Computed values

gas-phase silyl group transfer between InF₃ and Si₂Cl₆ producing In(SiCl₃)F₂ and SiCl₃F was studied in ωB97M-V//ωB97X-D3(BJ) (remark: not checked against measurements), where its activation enthalpy at 298 K (from separated reactants, singlet path) equals 3.2 kJ/mol.

Within PW6B95-D3(BJ)//ωB97X-D3(BJ), the gas-phase abstraction W((CH3)3CN)2(N(CH3)2)2 + CH3 → W((CH3)3CN)2(CH3NCH2)(N(CH3)2) + CH4 (remark: the same calculation in ωB97M-V missed its lab check on activation energies) is found to have an activation enthalpy at 298 K (from separated reactants, doublet path) of 19.7 kJ/mol.

Within ωB97M-V//ωB97X-D3(BJ) (ωB97X-V for some structures), the gas-phase oxidative addition MoBr4 + CH3CH2I → Mo(C2H5)Br4I (remark: this method missed its lab check on activation energies; spin-contaminated; backside and radical paths weren't searched) is found to have an activation enthalpy at 298 K (from separated reactants, singlet path) of 180.1 kJ/mol.

the gas-phase ligand-exchange reaction WOCl₄ + GeH₄ → WH(O)Cl₃ + GeH₃Cl was studied in PW6B95-D3(BJ)//ωB97X-D3(BJ) (remark: not checked against measurements; part of the path wasn't followed, so the barrier may be higher), where its activation enthalpy at 298 K (from separated reactants, singlet path) equals 86.2 kJ/mol.